Formula & Symmetry & System & Functional & Result \\
\hline
ordered In0.4Ga0.4Al0.2As & #119 & biaxial ε∥ = -1.6%, (001) plane & PET-OMat-S (machine-learned potential) & volume per atom 25.5 Å³ per atom \\
SrPb2O2Cl2 & #12 & - & vdW-DF-cx & lowest zone-center optical phonon frequency (negative if imaginary) 51.76 cm-1 \\